crystal; case; theory; remark; result
bare Si(100), with buckled dimers (p(2×2)); one impact of a neutral 15 eV Ar atom, incident along the normal, on a line that passes 1.79 Å from Si at the top and 0.84 Å from Si 1.4 Å below the top, slab at 0 K, depths below the host's highest atom, negative above it; r2SCAN molecular dynamics; one trajectory, not a mean; "total kinetic energy of the slab atoms after 44.7 fs 2.08 eV; total kinetic energy of the slab atoms after 53.8 fs 3.15 eV; total kinetic energy of the slab atoms after 84.1 fs 5.19 eV; total kinetic energy of the slab atoms after 108.1 fs 4.33 eV; total kinetic energy of the slab atoms after 126.1 fs 4.00 eV; total kinetic energy of the slab atoms after 162.1 fs 3.69 eV"
wurtzite-structure Al₀.₇₅Sc₀.₂₅N with 18.8% cation-site occupancy by titanium and 6.25% charge-compensating metal-site vacancies; zero stress, single Al₂₄Sc₁₂Ti₉N₄₈ SQS, monodomain state; hybrid DFT (HSE06); not checked against measurements; "stiffness matrix element C11 283 GPa; stiffness matrix element C12 154 GPa; stiffness matrix element C13 130 GPa; stiffness matrix element C33 131 GPa; stiffness matrix element C44 110 GPa"
methylated silica glass (SiCOH) with three Si atoms for every two methyl groups (simulation cell Si₂₇C₁₈O₄₅H₅₄); reaction Si-O + CH3OH → Si-OCH3 + H-O of one molecule with one Si-O bond, attack at the Si of one SiO3C1 unit, 1.62 Å bond taken as typical, leaving O shared by 2 Si with a bridging angle of 150°; r2SCAN on r2SCAN+rVV10 geometries; "the same calculation in r2SCAN+rVV10 missed its lab check on reaction energies; the glass is a bond-switching model"; overall reaction energy from the free gas molecule and guest-free glass to the product (negative if downhill) 0.48 eV
orthorhombic Ni₃Sb; with b the longer of the a and b axes; RPBE; not checked against measurements; "electron-phonon coupling constant λ 0.226; λ_tr along the a axis 0.265; transport e-ph coupling strength in the b direction, λ_tr,b 0.247; transport EPC constant λ_tr (c axis) 0.259; logarithmic average phonon frequency ω_log 14.8 meV"
otherwise clean Al0.5Ga0.5As(110); reaction CH3* + H* → CH4(g) (recombinative desorption) at two bonded surface atoms (Ga-CH3 and As-H), 1.36 nm² cell; r2SCAN+rVV10; "this method missed its lab check on barriers; a higher saddle may lie on the way; one random arrangement of the alloy"; "activation energy E_a 1.54 eV; energy barrier of the reverse surface reaction, from adsorbed products 1.87 eV"
SiGe (space group F-43m) doped with 7.3×10²⁰ cm⁻³ Tl occupying 3.12% of the Ge sublattice; ordered alloy, periodically repeated neutral dopants, lattice constants fixed at the undoped r2SCAN values, no SOC; LAK on r2SCAN geometries; not checked against measurements; "energy of the L valley above the CBM (undoped) 0.451 eV; shift of the L-point conduction band valley relative to E_C after doping 0.008 eV"
F on O's site in amorphous In-Ga-Zn oxide (In:Ga:Zn = 3:2:1); at an O site originally bonded to Ga at 1.88 Å, Zn at 1.98 Å, In at 2.36 Å, In at 2.58 Å, Fermi level at the conduction band minimum, against ½F2 and ½O2; HISS; "a learned potential made the glass; not checked against measurements; one site in one model; includes a lasting rearrangement of the glass"; formation energy in charge state -1 0.13 eV
P-doped silica glass (PSG, atomic P/Si = 1/8, Si₃₂P₄O₇₄ supercell); reaction P=O + NH3 → P(NH2)-OH of one molecule with one P=O bond, at one 1.46 Å bond picked as typical, with the attacked P bonded to O at 1.46, O at 1.55, O at 1.57 and O at 1.58 Å, and the double bond's O to 1 P, at the transition state; r2SCAN+rVV10; the glass is a bond-switching model; "imaginary vibrational frequency with the remaining glass atoms frozen 1275 cm⁻¹; distance from the attacked P to the double bond's O 1.58 Å; separation between the P under attack and the incoming molecule's N 1.85 Å; d(N_molecule–H_transferred) 1.34 Å; distance from the double bond's O to the transferred H 1.20 Å"